Simulation summary

Formula; Space group; System; Method; Remark; Result
mercury cadmium telluride HgCd3Te4; P-43m, No. 215; antisite cadmium on the mercury sublattice, at the chemical potential limit most favorable to the defect; r²SCAN+rVV10 with HSE06 band edges; -; formation energy with Fermi level at valence band top (charge 0) -0.01 eV
GeAsSe; Pnna, No. 52; antimony atom occupying a selenium lattice site; r²SCAN+rVV10 with HSE06 band edges; -; "zero phonon line (hole capture at charge -1) 1.34 eV; relaxation energy (hole capture at charge -1) 0.13 eV; mean phonon energy (hole capture at charge -1) 24 meV; lower bound on the Huang Rhys factor (hole capture at charge -1) 5.4; classical barrier to nonradiative capture (hole capture at charge -1) 2.79 eV; emission peak if radiative (hole capture at charge -1) 1.21 eV"
Zn2SeS; P3m1; Zn vacancy, site 1a at 0 0 0; r²SCAN with HSE06 band edges; -; emission width at 300 K (electron capture at charge -1) 0.36 eV
Zr2Te3; R-3; (2-1-13) surface, ending in Zr over 2 Te and, on the other side, ending in 2 Te over Zr3Te2; r²SCAN+rVV10; -; "mean surface energy 0.67 J/m²; mean tensile surface stress averaged over directions 0.2 N/m"
ZnTaO3; P-1; (001) surface, ending in O over TaO; r²SCAN; -; outer atoms move out from slab middle (O) -0.15 Å
Ca2SiB2O7; P-421m, No. 113; fluorine atom occupying an oxygen lattice site, crystallographic site 4e, x/a = 0.36, y/b = 0.86, z/c = 0.75; r²SCAN with HSE06 band edges; -; emission width at 300 K (hole capture at charge -1) 1.14 eV
stibioclaudetite (SbAsO3); P21/c, No. 14; germanium atom occupying an arsenic lattice site, at the chemical potential limit most favorable to the defect; r²SCAN+rVV10 with HSE06 band edges; further charges may be stable; formation energy with Fermi level in mid gap 1.51 eV
Ba4In2Te2Se5; P4/mbm, No. 127; fluorine atom occupying a tellurium lattice site; HSE06; further charges may be stable; "transition level above valence band (+1/-1) 1.36 eV; transition level below conduction band (+1/-1) 1.30 eV; transition level above valence band (-1/-3) 2.31 eV; transition level below conduction band (-1/-3) 0.35 eV"
rock salt MgO; -; boron atom occupying a magnesium lattice site neighboring a nitrogen atom occupying an oxygen lattice site; r²SCAN; "B_Mg–N_O(+4) has rearranged away from the named sites; B_Mg–N_O(+4) may not be converged"; metastable transition level above valence band (+4/+3) 0.34 eV
Cu2CdSiSe4; Pmn21; Li on Cd's site; r²SCAN with HSE06 band edges; -; "transition level above valence band (0/-1) 0.07 eV; transition level below conduction band (0/-1) 1.50 eV"
MnSb2O4; P42/mbc, No. 135; (100) facet, SbO2 termination above Sb; r²SCAN+U; -; "outer atoms move out from slab middle (O) 0.33 Å; outer atoms move out from slab middle (Sb) 0.28 Å"
PBr7; Pnma, No. 62; (011) facet, a half-occupied layer of Br termination above Br, Br, 2 Br and Br, from the bulk band edges; r²SCAN+rVV10; -; ionization energy 7.03 eV
cesium aluminum antimonide Cs3Al2Sb3; P21/m, No. 11; native antimony interstitial, at the chemical potential limit most favorable to the defect; r²SCAN+rVV10 with HSE06 band edges; -; formation energy with Fermi level in mid gap 1.74 eV
BeSiAsP; Cc, No. 9; (001) facet, a half-occupied layer of AsP termination above BeSi, from the bulk band edges; HSE06; -; electron affinity 4.31 eV
3C-SiC; -; interstitial tantalum (Ta_i) diffusion, 4+ charge state, unpaired electrons: 1; RPA+ on HSE06's orbitals; this method missed its lab check; migration barrier (in all three dimensions) 2.33 eV
indium chromium fluoride InCrF6; R-3, No. 148; (10-14) facet, F termination above F and InCrF2; r²SCAN+U; -; moment within spheres of topmost atoms (Cr) 2.26 μB